Calculations on TiHfN [Pmn2$_{1}$, no. 31] (biaxially strained by +2.4% in the (010) plane) with DFT-PBEsol yield a first-shell Hf bond distance (max.) of 2.223 Å and an out-of-plane strain ε$_{⊥}$ for the (010) orientation of -2.793 %.
With DFT (r2SCAN), we obtain for HfW2TiO8 [Cmmm] (+1% uniaxial strain along [001]) a first-shell Hf bond distance (max.) of 2.138 Å and an average transverse strain of -0.303 %.